RhRuNbSc (F-43m, #216), neutral ruthenium vacancy (V_Ru), 32 atoms/cell by r2SCAN -> mean outward shift of the defect site's first shell of neighbours -0.048 Å, largest shift of a host atom 0.123 Å
Ag4Sn3Se8 (R-3m), neutral Se-on-Sn antisite, 30-atom cell, from the pure elements by r2SCAN -> formation energy 2.25 eV